First-principles data

We ran PBEsol+D3(BJ) on a (110) film of Bi<sub>3</sub>SbS<sub>6</sub> (ca. 8 Å thick, in the ordered crystal's own setting) and found that its ionization energy is 5.18 eV.

We ran AM05 on the (101) surface of Ruddlesden-Popper Sr3Fe2O6 (I4/mmm) (3.7 Å film) (remark: not the ground state) and found that its ionization energy is 3.66 eV.

We ran HSE06 on the (11-20) surface of LaZrSbO6 (P312) (10.8 Å film) and found that its ionization energy is 7.78 eV.

When In<sub>4</sub>AlN<sub>2</sub>As<sub>3</sub>(11-20) (R3m) (7.8 Å slab) is calculated with BEEF-vdW, the ionization energy is 5.22 eV.

When a sheet of SnSSe (C2/c) (layer count 2) is calculated with HSE06+D3, the ionization energy is 6.86 eV.

We ran HSE12s on Rb<sub>2</sub>KAs(11-20) (P6<sub>3</sub>/mmc) (14.6 Å slab) and found that its ionization energy is 2.55 eV.

When CaAlAsO(11-20) (P6<sub>3</sub>mc) (9.7 Å slab) is calculated with PBEsol, the ionization energy is 4.73 eV.

We ran PBEsol on BaMgY<sub>2</sub>O<sub>5</sub>(1 0 0) (Immm) (5.6 Å slab) and found that its ionization energy is 3.77 eV.